Calculated properties

[DFT-PBEsol] a single W adatom at a close-packed step of Pd(100) (remark: the same calculation in r2SCAN+rVV10 missed its lab check on metal adatoms; one such structure, met by chance): adsorption energy from the free atom, once it has entered or rearranged the surface = -9.531 eV